LAK on r2SCAN geometries predicts that an O atom (bonded to 1 Ga and 2 Zn; 2.77 Å from the defect) at an O vacancy (charge +2; the missing O was bonded to 2 Ga and 2 Zn; nearest metals Zn at 2.1 Å, Ga at 2.5 Å, Ga at 2.6 Å, Ga at 2.6 Å and Zn at 2.7 Å) in amorphous Ga-Zn oxide (Ga:Zn = 1:2) (remark: such values missed their lab check; a learned potential made the glass) has a quadrupole coupling C_Q of ¹⁷O of 2.94 MHz. r2SCAN gives wurtzite GaN with Li on 4.17% of the cation sites and Ti on 8.33% of the cation sites (stress-free, one quasi-random Ga42Ti4Li2N48 cell, uniform polarization reversal through the layered hexagonal structure) (remark: the same calculation in r2SCAN+rVV10 missed its lab check; real films switch at far lower fields) an intrinsic coercive field from the path's steepest slope (forward) of 34.9 MV/cm and an intrinsic coercive field from the path's steepest slope (backward) of 34.5 MV/cm. r2SCAN+rVV10 gives the etch step (*Ge)2Ge(OH)2 + H2O(g) → (*Ge)Ge(OH)3 + *GeH (H2O breaking the Ge-Ge back bond; once the site has reacted with 1 H2O) on slab of Ge(111) whose top-layer atoms are each capped with one H (1.25 nm² cell) a zero-point correction to the activation barrier (from the adsorbed state) of -0.16 eV, a zero-point correction to the transition-state energy (relative to the separated reactants) of -0.06 eV, a zero-point correction to the adsorption energy before reaction of 0.11 eV and a zero-point correction to the reaction energy (from the separated reactants to the product) of -0.01 eV. HSE06 ΔSCF on r2SCAN+rVV10 geometries gives a surface Zn atom (bonded to 3 O, and to Cl of the adsorbate; 0.1 Å above the adsorbate-free surface's top heavy atom; one of 3 alike) beside the adsorbed product of the step TiCl3* → TiCl2* + Cl* (earlier: TiCl4 dissociates at its bond to Cl) on bare wurtzite ZnO(10-10) surface (coverage 0.75 per nm²) (remark: its lab check passed, but had no case like this; the product may have lower forms) a core-level Zn 2p3/2 binding-energy shift (relative to the substrate's own line) of 0.64 eV. rev-vdW-DF2 gives solid Ti(C15H39N4Si3)(Me) (C15H39N4Si3 has SMILES C[Si](C)(C)[N-]CCN(CC[N-][Si](C)(C)C)CC[N-][Si](C)(C)C) (molecular crystal, space group Pbca, 8 formula units per primitive cell, hypothetical packing copied from the Zr analogue) a mean Ti-N bond length of 2.091 Å, a mean Ti-C bond length of 2.149 Å, a shortest intermolecular H-H contact of 2.14 Å, a shortest intermolecular C-H contact of 2.80 Å and a shortest intermolecular C-C contact of 3.53 Å. PBEsol predicts that a single V adatom on Zn(0001) (remark: the same calculation in r2SCAN+rVV10 missed its lab check on metal adatoms) has an adsorption energy from the free atom (negative if bound) of -2.628 eV. r2SCAN gives a nearest-neighbor Be_{Ga}–V_{As} pair in CuAu-I ordered InGaAs2 (space group #115) (In and Ga in alternate (001) planes (the real alloy is mostly random), charge +2, Cs symmetry, local vibrational mode: the highest of 3, mainly a stretch of As-Be) a harmonic wavenumber of 541 cm-1 and a harmonic wavenumber (64-site cell, one k-point) of 540 cm-1. rev-vdW-DF2 predicts that MoOCl4(a) → MoCl4(a) + O(a) on Si-terminated Mo3Si(110) predosed to a coverage of 14.8 H atoms/nm² (1.35 nm² cell) (remark: this method missed its lab check on clean surfaces' barriers; the saddle has no imaginary mode on a rigid slab; the layer rearranges into a higher form than its reference, and a lower one may exist; the saddle is mainly another motion than the bond's breaking) has an energy of the transition state less that on the clean surface, both relative to the gas of 0.74 eV. rev-vdW-DF2 predicts that atomic O adsorbed on Ir(211) precovered with 9.1 CO per nm² (1.09 nm² cell) has a shortest bond from adsorbate O to surface Ir of 1.92 Å. r2SCAN predicts that the point defect Zn_{Ni} in Ni-Al compound Ni2Al3 (space group #164) (rich limits set by the pure elements or spontaneous vacancies, ignoring other compounds) (remark: not checked against measurements) has a solution energy (Ni-rich, Zn from bulk Zn) of 1.35 eV and a solution energy (Al-rich, Zn from bulk Zn) of -0.25 eV. rev-vdW-DF2 with HSE06 band edges predicts that the point defect Sr_{Mg} in MgAl2O4 spinel (with the pure elements as reservoirs) (remark: not checked against measurements) has a formation energy with Fermi level in mid gap of 2.30 eV and a most stable charge with Fermi level in mid gap of 0.00 e. B3LYP-D4/C-PCM gives the second transition state in the aqueous cleavage of the Ge-Ge bond of Ge(GeH3)(OH)2-GeH3 (a cluster model of germanium) by HF (1 further explicit water, etchant at 1 mol/L, direct path with no adduct; at this point: H transfer) a Ge-Ge distance (bond to the leaving group) of 4.396 Å and a magnitude of the imaginary frequency of 203 cm-1. optB88-vdW//rev-vdW-DF2 gives the surface reaction Hf(NH2)F_ads → Hf(NH)F_ads + H_ads on HfN(100), Hf/N termination (remark: this method puts whole depositions too far uphill) a reaction energy (each species adsorbed separately) of -0.43 eV. optB88-vdW//rev-vdW-DF2 predicts that the surface reaction CH3NCH2_ads → CH3NCH_ads + H_ads on RuAl(110), Al/Ru termination (remark: not checked against measurements) has a reaction energy (each species adsorbed separately) of -0.56 eV. RPBE + harmonic transition-state theory on rescaled rev-vdW-DF2 geometries and vibrations predicts that inward diffusion of N at the Si/Ti-terminated C54-TiSi2(131) surface (axes a < b < c, the most weakly bound atom of an adsorbed layer of 9.5 N atoms/nm² (7 per cell), with the others left on the surface, from its most stable site up to 2.15 Å deep to that 2.15 to 4.3 Å deep) (remark: not checked against measurements; the layer reconstructs the surface, and other reconstructions may be lower) has a log10 of the rate constant in s⁻¹ (200 °C) of -8.1, a log10 of the rate constant in s⁻¹ (300 °C) of -4.4 and a log10 of the rate constant in s⁻¹ (400 °C) of -1.8. LC-ωPBE predicts that a near-interface N dangling bond back-bonded to three Ga atoms in HfO2/GaN(0001) (1.2 Å into the GaN from interface 2, the N face, (000-1), of GaN against HfO2, total charge 0, reaction: N• + H2 → N-H + H) (remark: one path at one site in one model; not checked against measurements) has a reaction energy from separated reactants to separated products of -0.23 eV.